First-principles data

LiTlNpBr5 [C2/c]
functional: r²SCAN+U
⟨V_Bader⟩(Li): 4.0 Å³
⟨V_Bader⟩(Tl): 35.8 Å³
⟨V_Bader⟩(Np): 22.3 Å³
⟨V_Bader⟩(Br): 43.6 Å³

C16H6O10Ti2 [I4122]
functional: r²SCAN+rVV10 shifted to the HSE06 gap
direct absorption edge (α = 1 μm⁻¹): 3.44 eV
computed absorption onset relative to the band gap: 0.01 eV
direct absorption edge (α = 10 μm⁻¹): 4.11 eV
α at 589 nm (direct transitions only): 0.00 per μm
maximum theoretical PV efficiency for a 0.5-micrometer-thick absorber (direct absorption only): 0.9 %

TcNiBi2O6 [P2_1/c, No. 14]
functional: r²SCAN+U
valence band effective density of states N_v at 300 K: 9.2e+19 cm⁻³
VB1–VB2 splitting in the spin channel of the VBM: 0.00 eV
splitting between the highest spin-up and highest spin-down valence states: 0.93 eV

PtNi2Sc [P4/mmm, No. 123]
functional: r²SCAN + SOC
magnetic anisotropy energy density: -1.76 MJ/m³
magnetic anisotropy energy (MAE): -0.30 meV per magnetic atom
total spin magnetisation (μ₀M_spin): 0.14 T

BaAlF6 [Fm-3m]
functional: r2SCAN meta-GGA
computed energy gap: 0.1 eV

NiLaCa2 [Amm2, No. 38]
functional: r2SCAN meta-GGA
atomic volume: 33 Å³ per atom

ZnRhFeV [F-43m, No. 216]
functional: r2SCAN meta-GGA
mean net atomic charge of V from Bader analysis: 1.07 e
mean net atomic charge of Fe from Bader analysis: -0.07 e
mean net atomic charge of Rh from Bader analysis: -1.09 e
mean net atomic charge of Zn from Bader analysis: 0.10 e

SrLaCuGaO5 [Cm]
functional: r²SCAN+U
magnetic moment per atom: 0.0 μ_B/atom

Sr4O3F2 [C2/m, No. 12]
functional: r2SCAN meta-GGA
O 2p orbital occupancy per atom: 5.4
mean energy of the filled oxygen 2p states measured from the valence band edge: -0.53 eV
F 2p orbital occupancy per atom: 5.8
mean energy of the filled fluorine 2p states measured from the valence band edge: -4.18 eV

Ir3Rh2Fe3 [Pmmm, No. 47]
functional: r2SCAN meta-GGA
μ_Rh: 0.06 μB

Cs2SnI6O18 [R-3, No. 148]
functional: r2SCAN meta-GGA
I–O nearest-neighbor distance: 1.79 Å
Sn–O nearest-neighbor distance: 2.05 Å
Cs–O nearest-neighbor distance: 3.14 Å

AlGaZrMg [Pmmm, No. 47]
functional: r2SCAN meta-GGA
magnitude of the Zr quadrupole coupling constant: 3.93 MHz
Zr NQR frequency ν_NQR (highest line): 1.13 MHz
principal component of the electric field gradient at the gallium site: 7.52 ×10²¹ V/m²
asymmetry parameter of the electric field gradient at Ga: 0.71
magnitude of the Ga quadrupole coupling constant: 31.1 MHz
Ga NQR frequency ν_NQR (highest line): 16.8 MHz

TiNb6In [Pm-3]
functional: r2SCAN meta-GGA
remark: metallic, and in good metals electrons carry most of the heat
B/G ratio: 3.18
longitudinal sound velocity v_L: 5.32 km s⁻¹
transverse acoustic velocity: 2.50 km s⁻¹
average speed of sound: 2.82 km s⁻¹
Θ_D: 318 K
κ_min: 0.83 W m⁻¹ K⁻¹

Cu4ZnSn [F-43m]
functional: r2SCAN meta-GGA
plasma frequency: 5.75 eV
Fermi velocity v_F (rms): 9.15 ×10⁵ m/s
ρ_0λ product: 14.5 ×10⁻¹⁶ Ω m²

Rb2CuCl7 [I4/mmm]
functional: r²SCAN + SOC
valence-band spin splitting Δ_v: 0.00 meV
k-linear spin-splitting coefficient of the valence band: 0.00 eV Å
conduction-electron spin splitting: 0.00 meV
k-linear conduction-band spin-splitting coefficient: 0.00 eV Å

Zn4Rh3MgSr2 [P-4m2, No. 115]
functional: r2SCAN meta-GGA
bulk resistivity times mean free path along the axis where the product is largest: 28.0 ×10⁻¹⁶ Ω m²

In2Fe3S2 [R-3m, No. 166]
functional: HSE06 hybrid DFT
computed energy gap: 0.0 eV

InCd2Cs3Br8 [P-3m1, No. 164]
functional: r²SCAN+rVV10
hull distance: 79 meV per atom
atomisation energy per atom: 2.79 eV per atom
theoretical density: 4.10 g cm⁻³

Ba2CuZnCr2F14 [C2/c]
functional: r²SCAN+U
VB1–VB2 splitting in the spin channel of the VBM: 0.00 eV
splitting between the highest spin-up and highest spin-down valence states: 0.96 eV

PdZr2Sc [I4/mmm, No. 139]
functional: r2SCAN meta-GGA
mean net atomic charge of Sc from Bader analysis: 1.37 e
mean net atomic charge of Zr from Bader analysis: 0.18 e
mean net atomic charge of Pd from Bader analysis: -1.72 e

Cs2RbGe2Br7 [C2/m]
functional: r²SCAN+rVV10
hole effective mass along a: 0.14 m₀
hole mass along the b-axis: 0.15 m₀

CaAgGa3 [I4mm]
functional: r2SCAN meta-GGA
remark: metallic, and in good metals electrons carry most of the heat
B/G ratio: 2.51
longitudinal sound velocity v_L: 4.09 km s⁻¹
transverse acoustic velocity: 2.09 km s⁻¹
average speed of sound: 2.34 km s⁻¹
Θ_D: 257 K
κ_min: 0.63 W m⁻¹ K⁻¹

FeLaAs2 [Pmma, No. 51]
functional: r2SCAN meta-GGA
d ln μ/d ln V of the magnetic moment μ: 0.38
incompressibility K: 84.0 GPa

Ba8Mn3N8 [C2/m]
functional: r2SCAN meta-GGA
Mn–N nearest-neighbor distance: 1.69 Å
Ba–N nearest-neighbor distance: 2.65 Å